compound & symmetry & case & theory & remark & result \\
\hline
the gas-phase dissociation CF3C≡CH⁺ → CF2CCH + F⁺ & - & parent molecule: 3,3,3-trifluoropropyne & ωB97M-V//ωB97X-D3(BJ) & not checked against measurements & 0 K dissociation energy 10.75 eV \\
dissociation of Ta(HN(CH$_{3}$)$_{2}$)(NH$_{2}$)* into Ta(NH$_{2}$)* and HN(CH$_{3}$)$_{2}$* on N-terminated ε-TaN(10-11) & - & - & harmonic transition-state theory on RPBE//rev-vdW-DF2 & the barrier may be too low, as DFT didn't follow the whole path & lg(k$_{fwd}$/s⁻¹) at 200 °C 0.4; lg(k$_{fwd}$/s⁻¹) at 300 °C 2.5; lg(k$_{fwd}$/s⁻¹) at 400 °C 4.1; base-10 logarithm of the per-site reverse rate constant in s⁻¹ at 300 °C and unit coverages 2.7 \\
titanium germanide (Ti$_{6}$Ge$_{5}$) & #72 & structure optimized with r2SCAN, axes chosen so that b > a > c & HSE06 + Boltzmann transport with a constant relaxation time & the same calculation in r2SCAN missed its lab check on Hall coefficients for a constant mean free path; the mean Hall coefficient's sign depends on the scattering that is assumed; so anisotropic that a polycrystal's value can lie far from the mean & ordinary Hall coefficient for B ∥ a and ω$_{cτ}$ ≪ 1 at 295 K (R$_{H}$ < 0 for electrons) 8.00 ×10⁻¹⁰ m³/C; initial slope dρ_H/dB of the ordinary Hall resistivity for B ∥ b at 295 K (negative if electron-like) 0.367 ×10⁻¹⁰ m³/C; initial slope dρ_H/dB of the ordinary Hall resistivity at 295 K for B ∥ c (negative if electron-like) -1.37 ×10⁻¹⁰ m³/C; direction-averaged initial slope dρ_H/dB of the ordinary Hall resistivity at 295 K (negative if electron-like) 2.33 ×10⁻¹⁰ m³/C \\
amorphous indium gallium zinc oxide with an atomic ratio of In:Ga:Zn = 4:1:1 & - & In atom (neighbours O at 2.07, 2.09, 2.10, 2.19, 2.27 and 2.52 Å; nearest metal Zn at 3.03 Å; 4.99 Å from the defect) at an O vacancy (charge +1; the missing O was bonded to 1 In, 1 Ga and 2 Zn; nearest metals Ga at 1.7 Å, Zn at 2.3 Å, In at 2.4 Å, Zn at 2.5 Å and Zn at 3.3 Å) & r²SCAN & not checked against measurements; a learned potential made the glass; it may ionize in a larger cell; this method's Ga and In couplings were 30 to 70% too small in two measured radicals; the isotropic part lacks core polarization; this form is never the stable one in HSE06 & Fermi contact term for ¹¹⁵In 156 MHz; principal value of A(¹¹⁵In) with the smallest magnitude 152 MHz; ¹¹⁵In hyperfine coupling tensor principal component (intermediate in magnitude) 152 MHz; ¹¹⁵In hyperfine coupling tensor principal component (largest in magnitude) 163 MHz \\
substitutional N at the O site in a-InGaZnO with In:Ga:Zn = 1:4:1 & - & O site, first coordination shell in the undefected structure: 3 Ga at 1.83, 1.92, 2.15 Å & HISS & a learned potential made the glass; not checked against measurements, and a related check on crystals missed; a single hole may be bound too weakly; one site in one model; includes a lasting rearrangement of the glass & E$_{c}$ − ε(1+/0) 1.28 eV; ε(1+/0) − E$_{v}$ 2.66 eV \\
the gas-phase dissociative ionization e⁻ + B(PH3) → B + PH3⁺ + 2 e⁻ & - & - & PBE0-D3(BJ)//ωB97X-D3(BJ) & not checked against measurements; a ground state's spin is unsure & 0 K thermochemical limit for the reaction 10.42 eV \\
near-interface Si dangling bond with three O back-bonds at SiO$_{2}$/Si-strained Si$_{0.75}$Ge$_{0.25}$(001) & - & 3.6 Å into the a-SiO$_{2}$ from interface 2 & TASK & one site in one model; shallow levels aren't counted & charge state with the lowest formation energy at every Fermi level in the Si$_{0.75}$Ge$_{0.25}$ gap 0.00 e \\
adsorbate-free Pd(111) & - & O atom (in ClMoO2; bonded to Mo, and to Pd of the surface) of the adsorbed product of the step MoO2Cl2 → MoO2Cl* + Cl*, areal coverage of 0.95 per square nanometer & r2SCAN on r2SCAN+rVV10 geometries & the product may have lower forms & O Bader charge (ground state) -0.84 e; final-state Bader charge of O, including the core-hole charge -0.61 e; change in adsorbate Bader electron population from the ground state to the core-hole state (overestimates electron transfer) 0.81 \\
H-terminated Ge(001)-(2×1) under +1.5% in-plane strain & - & reaction H* + H* → H2(g) (recombinative desorption) at neighbouring atoms of two dimers in one row (Ge-H and Ge-H), A = 2.64 nm² per surface cell & r2SCAN+rVV10 & not checked against measurements & ΔE$_{rxn}$ (separated products) 1.63 eV; reaction energy, final state = products on the surface before desorption 1.58 eV; ΔE$_{des}$ of the gaseous product 0.05 eV \\
ZrO$_{2}$ in the tetragonal P42/nmc phase with 6.25% lutetium and 6.25% tantalum substitution on the cation sublattice & - & no applied stress, one SQS realization with cell contents Zr$_{28}$Lu$_{2}$Ta$_{2}$O$_{64}$ & r²SCAN & not checked against measurements & shortest pseudocubic lattice parameter 5.095 Å; median of the three pseudocubic lattice parameters 5.101 Å; longest pseudocubic lattice constant 5.231 Å \\
formation of the SiFCl⁺/Cl⁻ ion pair in electron collisions with free SiFCl$_{2}$ molecules & - & - & B2GP-PLYP-D3(BJ)//ωB97X-D3(BJ) & not checked against measurements & 0 K thermochemical limit for the reaction 9.23 eV \\
C$_{6}$H$_{6}$⁺ + W(CO)$_{2}$ + 2e⁻ fragmentation channel of gas-phase W(C$_{6}$H$_{6}$)(CO)$_{2}$ under electron impact & - & - & r2SCAN-D4//ωB97X-D3(BJ) & not checked against measurements & 0 K thermochemical limit for the reaction 12.42 eV \\
monoclinic HfO$_{2}$ & #14 & P at the O position, 4-coordinate O site, mean O–Hf bond length 2.20 Å, spin-only moments 1 μB (charge +4) and 0 μB (charge +3) & HSE & it has rearranged away from the named sites; one charge is never the lowest (negative U); such barriers missed their lab check, and real ones can be far lower & Marcus barrier for electron capture in charge state +4 2.44 eV \\
gas-phase dissociative ionization e⁻ + GaMe2(OAc) → GaMe2⁺ + OAc + 2 e⁻ & - & - & r2SCAN-D4//ωB97X-D3(BJ) & not checked against measurements & 0 K thermochemical limit for the reaction 10.68 eV \\
aqueous cleavage of the Si-P bond of SiH2(OH)-PH2 (a cluster model of phosphorus-doped silicon) by HF2⁻ & - & extra explicit waters: 3, etchant: 1 M, mechanism: associative & ωB97M-V/SMD//B3LYP-D4 & this method missed its lab check; no saddle was found, so a constrained structure stands in for it & G$_{rel}$ of the 1st TS (forming Si–F bond, 25 °C, zero at separated reactants) 49.6 kJ mol⁻¹ \\
solid C16H48O2Si8 (SMILES C[Si](C)(C)O[Si]1(C)[Si](C)(C)[Si](C)(C)[Si](C)(O[Si](C)(C)C)[Si](C)(C)[Si]1(C)C) & - & crystal of discrete molecules packed in P21/c, 2 f.u. in the primitive cell & r2SCAN-D4//rev-vdW-DF2 & the same calculation in rev-vdW-DF2 missed its lab check on differences between like compounds & ΔE$_{sub}$ (static, no vibrations) 116.3 kJ mol⁻¹; sublimation enthalpy at 298 K, estimated as the static lattice energy magnitude minus 2RT 111.4 kJ mol⁻¹; D4 contribution to ΔE$_{sub}$ (static) 92.2 kJ mol⁻¹ \\
interstitial H at the (10 -6 -4 1)/(8 -6 -2 -9) asymmetric grain boundary (70°) of hcp Ru & - & site at rank 58 of 112 in descending stability according to a machine-learned interatomic potential, solute atoms per area 0.99 nm⁻² & LAK + Landauer transport & the same calculation in r2SCAN missed its lab check on pure metals' clean boundaries; it moved off that site as it relaxed & solute-induced increase in specific grain boundary resistance 0.008 fΩ m²; area-specific resistance 0.773 fΩ m²; average electron reflection coefficient, incident from the (10 -6 -4 1) grain 52.1 %; average electron reflection coefficient, incident from the (8 -6 -2 -9) grain 57.9 %; Landauer conductance per unit area 0.7111 ×10¹⁵ S/m² \\
gaseous WOF⁺ & - & triplet, cation of: fluorooxotungsten & ωB97X-D3(BJ) & - & r(W-O) 1.641 Å; r(W-F) 1.814 Å; F-W-O bond angle 112 ° \\
HfO$_{2}$:(Ta,N) in the polar Pca2₁ phase, 12.5% cation-site Ta and 6.25% anion-site N & - & cell relaxed to zero stress, single Hf$_{28}$Ta$_{4}$O$_{60}$N$_{4}$ SQS, all units switched together via the tetragonal structure & r2SCAN+rVV10 & the tetragonal structure is distorted & mean anion displacement relative to the cations 0.572 Å; effective charge per anion over the polarization reversal path -1.96 e \\
isolated neutral Kr–Zr diatomic system & - & lowest-energy electronic solution found, head-on encounter, energy as E$_{CM}$ & scalar-relativistic Hartree-Fock & not checked against measurements & r$_{min}$ at 1000 eV 0.634 Å; r$_{min}$ at 3000 eV 0.4548 Å \\
the reaction SiH2CH3* → SiHCH3* + H* on Cu(111) & - & - & rev-vdW-DF2 & not checked against measurements & reaction energy at infinite separation of the adsorbed species 0.05 eV \\
MoSi2 & I4/mmm & Al migration by the vacancy mechanism, on Si's site, paired with a vacancy of Si & RPBE on r2SCAN geometries & the same calculation in r2SCAN missed its lab check; may not be converged with the cell's size & E$_{a}$ for diffusion at constant c$_{v}$ 0.67 eV \\
V_O–N complex near the a-HfO$_{2}$/a-In$_{2}$O$_{3}$ interface & - & 2.4 Å into the a-In$_{2}$O$_{3}$ from interface 1 & HSE & one site in one model & M$_{tot}$ (spin) for charge state +3 2 Bohr magnetons; closest-neighbor bond length of the N atom, to O, charge state +3 1.229 Å; q$_{IAO}$(N), charge state +3 -0.16 e; Hirshfeld spin moment of the N atom carrying the most spin, charge state +3 0.96 Bohr magnetons \\
(101) surface of α-cristobalite SiO$_{2}$ with a single-silanol density of 4.9 nm⁻² & - & surface O atom (bonded to Si; accepting an H bond from N, accepting 2 H bonds from O; level with the adsorbate-free surface's top heavy atom) beside reacted N,N'-diisopropyl-N'',N''-dimethylguanidine (turned into C9H22N3 (with H from the slab, with no bond to the surface)), areal coverage of 0.61 per square nanometer & r2SCAN+rVV10 & other products may be lower & interatomic distance between bonded O and Si atoms 1.58 Å; shortest d(H···A) of the accepted O–H···A hydrogen bonds 1.95 Å; acceptor···H separation in the H bond accepted from N–H 1.63 Å \\